First-principles data

Crystal  Symmetry  Case  Functional  Remark  Isotropic ⁸⁹Y hyperfine coupling a [MHz]  Axial ⁸⁹Y hyperfine coupling b (A∥ = a + 2b) [MHz]
wurtzite AlN  P63mc  Y on Al's site next to a vacancy of N, charge 0, spin 1/2, about Cs symmetry, nucleus: Y with 4 N at 2.16 to 2.85 Å, part of the defect and with the most spin  r2SCAN on HSE06 geometries  hardly checked against measurements for such a metal; the orbital term is left out, and may be large; the isotropic part lacks core polarization  -9.22  -6.31
cubic yttrium oxide  Ia-3, cubic  complex of Y-site Ca and O-site N (Ca_Y–N_O), charge +2, spin 1, on the Y site with 6 O at a mean 2.28 Å, about C1 symmetry, nucleus: Y with 6 O at 2.13 to 2.62 Å, 3.37 Å from the atom with the most spin  PBEsol on HSE06 geometries  the isotropic part lacks core polarization  -3.13  -0.67